crystal	space group	case	method	remark	result
splitting of the silicon model compound Si(OH)<sub>3</sub>-SiF<sub>3</sub> at the Si-Si bond by the F⁻ anion in water	-	3 further explicit waters, etchant at 1 mol/L, associative path	ωB97M-V/SMD//B3LYP-D4	this method missed its lab check	Gibbs energy of activation at 25 °C taken as the largest increase from the reactants or any preceding minimum 22.7 kJ/mol; log10 of the reaction rate per bond in 1/s from the Eyring equation at 25 °C with 1 M etchant 8.8; log_10 of the per-bond second-order Eyring rate constant (M⁻¹ s⁻¹) at 25 °C in the dilute limit 8.8
second transition state in the aqueous cleavage of the Si-Si bond of SiF3-SiH2BH3⁻ (a cluster model of boron-doped silicon) by OH⁻	-	3 further explicit waters, etchant at 1 mol/L, associative path; at this point: Si-Si breaks and H transfer	ωB97M-V/SMD//B3LYP-D4	continuum solvation is poor at so high a charge	Wiberg index of the scissile Si–Si bond to the leaving group 0.19; IAO atomic charge at the Si centre 2.03 e; partial charge on the leaving silicon from intrinsic atomic orbital analysis -0.18 e
glassy TeO<sub>2</sub>	-	reaction Te-O + NH3 → Te-NH2 + H-O of one molecule with one Te-O bond, at one 1.99 Å bond picked as typical, with the attacked Te bonded to 4 O, and the leaving O to 2 Te at an angle of 123° to the bond	transition-state theory on r²SCAN+rVV10	not checked against measurements; a learned potential made the glass; other bonds change too; may be several orders of magnitude too high; includes the molecule's move from another atom, where it may react more easily; the attacked bond doesn't fully break; no tunnelling or back reaction	intrinsic rate constant at 25 °C with the molecule in place at the bond (log10 of the value in s⁻¹) -11.9
monoclinic ZrO2	P21/c	In on Zr's site, charge +1, spin 1, about C1 symmetry, nucleus: O with 1 In at 2.08 Å and 2 Zr at 2.08 to 2.12 Å, 2.78 Å from the atom with the most spin	HSE06	a lower, rearranged state exists	isotropic part of the ¹⁷O hyperfine tensor -6.00 MHz; A<sub>dip</sub>(¹⁷O) (A∥ = A<sub>iso</sub> + 2A_dip) 2.94 MHz; ¹⁷O quadrupolar coupling constant C<sub>Q</sub> -2.80 MHz; asymmetry of the EFG tensor 0.50; site spin magnetisation (Voronoi-cell integration) 0.064 electrons; integrated s spin density inside the atomic PAW sphere 0.002 electrons
aqueous cleavage of the Si-N bond of Si(SiH3)3-NHSiH3 (a cluster model of silicon-rich nitride) by water	-	3 further explicit waters, in pure water, associative path	ωB97M-V/SMD//B3LYP-D4	this method missed its lab check; in ωB97M-V/SMD it lies below a neighboring minimum, so is no barrier from that side	Gibbs free energy of the first transition state (Si-O bond formation and 2 H transfers) relative to the separated reactants at 25 °C 102.1 kJ/mol; Gibbs free energy of TS2 (Si–N bond cleavage with H transfer) relative to the separated reactants at 25 °C 97.3 kJ/mol
wurtzite AlN	P63mc	Zr on Al's site next to a vacancy of N, charge +1, spin 1/2, about Cs symmetry, nucleus: Al with 3 N at 1.86 to 1.90 Å, 2.91 Å from the atom with the most spin	HSE06	the isotropic part lacks core polarization	smallest-magnitude principal value of the ²⁷Al hyperfine tensor 92.5 MHz; ²⁷Al principal hyperfine constant A<sub>ii</sub> (middle in magnitude) 93.6 MHz; largest-magnitude principal value of the ²⁷Al hyperfine tensor 136 MHz
cubic wolfram	Im-3m, cubic	vacancy-mediated La diffusion, on W's site, paired with a vacancy of W	r2SCAN	-	Bader charge on La at the saddle point 0.56 e; magnetic moment of La at the transition state 0 Bohr magnetons; transition-state relaxation volume 4.2 Å3; shortest La-W interatomic distance at the saddle point 2.76 angstrom
aqueous conversion of [Ni(NH2OH)(OH)(H2O)4]⁺ (octahedral, triplet, ligand bound by 1 amine N, protonated at O on N) to [Ni(NH2O)(H2O)4]⁺ (octahedral, triplet, ligand bound by 1 O on N and 1 amine N)	-	balanced by liquid water; ligand, in any protonation state: hydroxylamine	r²SCAN-D4/SMD//B3LYP-D4 with no outer waters	not checked against measurements	standard-state Gibbs free energy change (25 °C) 27.8 kJ/mol
N loss from HCN* to give CH* and N* on the Si-terminated (112) facet of tetragonal-phase WSi<sub>2</sub> already covered by 12.1 N adatoms per nm²	-	1.24 nm² cell	r²SCAN+rVV10//rev-vdW-DF2	the same calculation in rev-vdW-DF2 missed its lab check on clean surfaces' barriers; the surface itself rearranges; the layer rearranges into a higher form than its reference, and a lower one may exist; the layer has a lower arrangement that the search missed; the barrier may be too high, as the path starts above the reactants' lowest state; the saddle has no imaginary mode on a rigid slab; counts from the reactant's rearranged layer; the top may be too high, as its layer is in a higher form than the reactant's; may include a further rebuilding of the surface; a lower path, on which other bonds change too, may exist; the barrier may be too low, as DFT didn't follow the whole path	transition-state energy relative to the separately adsorbed products 2.56 eV
dissociation of adsorbed SiHI<sub>2</sub> into SiI<sub>2</sub>* and H* on the Ru/Si-terminated (110) surface of CsCl-type RuSi at an extra Si precoverage of 10.3 nm⁻²	-	0.97 nm² cell	harmonic transition-state theory on r²SCAN+rVV10//rev-vdW-DF2	the same calculation in rev-vdW-DF2 missed its lab check on clean surfaces' barriers; the saddle has no imaginary mode on a rigid slab; the barrier may be too low, as DFT didn't follow the whole path	200 °C forward rate constant, log10(k/s⁻¹) 7.0; 300 °C forward rate constant, log10(k/s⁻¹) 8.0; 400 °C forward rate constant, log10(k/s⁻¹) 8.6; log10 of the backward rate constant in site⁻¹ s⁻¹ at 300 °C and unit coverages 0.5
Mo(110) (clean)	-	band of the rock of CH3 bonded to Mo and Si (mixed with the rock of CH3 bonded to Si; the higher in wavenumber of 2 such; one mode per cell) at the reacting site before the step F* + SiMe3* → SiMe3F (earlier: SiMe3F dissociates at its bond to F), 1.1 nm² cell	PBEsol	not checked against measurements	surface-normal component of the infrared intensity per cell 29 km/mol
hydrogenated amorphous silicon carbide (a-SiC:H, 42 at.% H, Si<sub>40</sub>C<sub>44</sub>H<sub>60</sub> cell)	-	reaction Si-CH3 + CH3OH → Si-OCH3 + CH4 of one molecule with one Si-CH3 bond, lowest found in a search over such bonds	r²SCAN on r²SCAN+rVV10 geometries	the same calculation in r2SCAN+rVV10 missed its lab check on reaction energies; the glass is a bond-switching model	E(reacted glass) + E(gas-phase by-product) − E(pristine glass) − E(gas-phase reactant) -1.39 eV